Simulation summary

When a two-dimensional structure of WReMoS3Se3 is calculated with DFT (LDA) (remark: doubtful: it includes the strain energy of another functional's geometry), the mixing energy relative to isostructural WMo2S3Se3 and WRe2S3Se3 sheets is 23.11 meV atom⁻¹.